{"compound": "InCuSiS4", "space_group": "I-4, tetragonal", "system": "+0.5% biaxial strain parallel to (001)", "method": "vdW-DF-cx", "energy difference ΔE with respect to the unstrained lattice [meV per atom]": 0.129, "average in-plane stress (tensile positive) [GPa]": 0.192}
{"compound": "La-Rh-Co compound LaRhCo2", "space_group": "R-3m, rhombohedral", "method": "DFT (PBEsol)", "E_f [eV atom⁻¹]": -0.11}
{"compound": "potassium aluminum indium oxide (K2AlInO4)", "space_group": "P2/m, monoclinic", "method": "MACE-MPA-0+D3(BJ) (machine-learned potential)", "frequency of the lowest Γ-point optical mode (negative values denote imaginary frequencies) [cm-1]": 108.3}
{"compound": "Bi3SbS3Te3", "space_group": "Pm", "method": "DFT-LDA", "remark": "doubtful: it includes the strain energy of another functional's geometry", "E_f [eV atom⁻¹]": -0.29}
{"compound": "zinc sulfide (ZnS)", "space_group": "I4/m, tetragonal", "method": "r2SCAN meta-GGA", "E_f [eV atom⁻¹]": -0.86, "measured": "ZnS (sphalerite, F-43m): formation enthalpy -1.051 eV/atom (298 K)"}
{"compound": "copper thallium selenide (CuTlSe2)", "space_group": "P-4m2, tetragonal", "method": "DFT-LDA", "bulk modulus [GPa]": 64}
{"compound": "CS2", "space_group": "R-3c, rhombohedral", "system": "at 4 GPa", "method": "B3PW91", "calculated bandgap [eV]": 3.35}
{"compound": "BaO", "space_group": "P63/mmc", "system": "started as wurtzite", "method": "RPA@r2SCAN", "E_f [eV atom⁻¹]": -2.75, "measured": "BaO (Fm-3m): formation enthalpy -133.4 kcal/mol (heat of oxidation per mole of metal)"}
{"compound": "Fe7Co", "space_group": "R-3m", "method": "SevenNet-l3i5 (machine-learned potential)", "frequency of the lowest Γ-point optical mode (negative values denote imaginary frequencies) [cm-1]": 120.9}
{"compound": "HgPb4S3Se2", "space_group": "R3m, rhombohedral", "method": "HSE03+SOC", "volume [Å^3/atom]": 27.0}
{"compound": "La2SH4", "space_group": "R-3m, rhombohedral", "method": "DFT-LDA", "elastic modulus C13 [GPa]": 39.80, "elastic modulus C33 [GPa]": 143.5, "elastic modulus C44 [GPa]": 33.90, "ν_VRH": 0.262, "longitudinal wave velocity of the polycrystalline aggregate [km s⁻¹]": 5.205, "shear sound speed (polycrystalline) [km s⁻¹]": 2.956}
{"compound": "Hf-Pt-Zn compound HfPtZn2", "space_group": "Fm-3m, cubic", "method": "LAK", "DOS near EF (about ±0.2 eV) [states/eV per atom]": 0.329, "avg. Fermi velocity vF [10⁵ m/s]": 4.381}